Compound  Space group  System  Functional  Remark  Result
SnAl₂O₄  Ama2  neutral Sn-on-Al antisite (Sn(Al)), 42 atoms per supercell  PBEsol  -  net spin magnetization integrated over the cell 1 μ_B; largest on-site spin moment 0.165 μ_B
Mn₂Cr₃AlSe₈  R-3m  I dopant on a Se site (I(Se)) (next to 3 Cr and 1 Mn), substitution level 1/16  r2SCAN+rVV10  -  net spin magnetization integrated over the cell 38.93 μ_B; largest on-site spin moment 4.391 μ_B
andalusite (Al₂SiO₅)  -  Pb dopant on an Al site (Pb(Al)) (5-fold site), substitution level 1/8  r2SCAN  -  net spin magnetization integrated over the cell 1 μ_B; largest on-site spin moment 0.193 μ_B
hcp Ni  P63/mmc  Sn substituting for Ni, 1 in 36  r2SCAN+rVV10  doubtful  net spin magnetization integrated over the cell 22.38 μ_B
palmierite-type Sr₃V₂O₈  -  Sn dopant on a vanadium site (Sn(V)), doped with 12.5% tin  LDA+U  -  net spin magnetization integrated over the cell 0.975 μ_B
beta-MgMoO₄  -  Ti dopant on a Mg site (Ti(Mg)) (site 2 of 2), substitution level 1/4  EV93  -  net spin magnetization integrated over the cell 2 μ_B; largest on-site spin moment 0.791 μ_B
pyrochlore Lu₂Sn₂O₇  -  Ti dopant on a Lu site (Ti(Lu)), substitution level 1/8  r2SCAN+D3(BJ)-ATM  -  net spin magnetization integrated over the cell 1 μ_B; largest on-site spin moment 0.774 μ_B
CeRuSiH  P4/nmm  neutral vacancy on the H sublattice (V(H)), 32 atoms per supercell  N12  -  net spin magnetization integrated over the cell 6.666 μ_B; largest on-site spin moment 0.750 μ_B